Computed values

Q: What does DFT (r2SCAN) give for half-Heusler LiAlSi?
A: The ρ_calc is 1.99 g/cm³, the decomposition energy (negative if stable) is -102 meV per atom and the E_coh is 3.54 eV atom⁻¹.

Task: estimate the r²SCAN+U result for KV3O7 [C2/m].
Answer: ρ_calc 3.54 g/cm³ and decomposition energy (negative if stable) 5 meV per atom

Task: estimate the DFT (r2SCAN) result for Mn7Fe [Im-3m].
Answer: ρ_calc 6.67 g/cm³, decomposition energy (negative if stable) 53 meV per atom, E_coh 3.36 eV atom⁻¹ and DOS at EF 0.94 per eV per atom

Q: What does r²SCAN+rVV10 give for TaS3 [C2/m]?
A: The ρ_calc is 5.86 g/cm³, the decomposition energy (negative if stable) is -57 meV per atom, the E_coh is 5.32 eV atom⁻¹ and the DOS at EF is 0.10 per eV per atom.
When TaS3 (monoclinic, P21/m) is measured, the density is 6.2 g/cm³ (X-ray diffraction).

Task: estimate the r²SCAN+U result for TmCoO3 [Pnma].
Answer: ρ_calc 9.22 g/cm³ and decomposition energy (negative if stable) 1 meV per atom

Q: What does DFT (r2SCAN) give for Zn4TeSe3 [R3m]?
A: The ρ_calc is 5.38 g/cm³, the decomposition energy (negative if stable) is 23 meV per atom and the E_coh is 2.72 eV atom⁻¹.

Task: estimate the DFT (r2SCAN) result for Heusler Pd2MnGe [Fm-3m].
Answer: ρ_calc 9.55 g/cm³, decomposition energy (negative if stable) 63 meV per atom, E_coh 4.25 eV atom⁻¹ and DOS at EF 0.41 per eV per atom

Task: estimate the DFT (r2SCAN) result for Ba2BiTaO6 [C2/m].
Answer: ρ_calc 8.01 g/cm³, decomposition energy (negative if stable) 10 meV per atom and E_coh 5.91 eV atom⁻¹

Q: What does r²SCAN+U+rVV10 give for LiMo2O4 [Imma]?
A: The ρ_calc is 5.32 g/cm³ and the decomposition energy (negative if stable) is 45 meV per atom.

Task: estimate the r²SCAN+rVV10 result for K2ZrSi3O9 [P63/m].
Answer: ρ_calc 3.15 g/cm³, decomposition energy (negative if stable) -5 meV per atom and E_coh 6.29 eV atom⁻¹
In the lab, it shows a density of 3.16 g/cm³ (wadeite, calculated from X-ray cell).

Task: estimate the DFT (r2SCAN) result for Ni7PdSi8 [P-1].
Answer: ρ_calc 6.27 g/cm³, decomposition energy (negative if stable) 21 meV per atom, E_coh 5.09 eV atom⁻¹ and DOS at EF 0.27 per eV per atom

Task: estimate the r²SCAN+U result for 1T-Li2MnO2.
Answer: ρ_calc 3.65 g/cm³ and decomposition energy (negative if stable) 6 meV per atom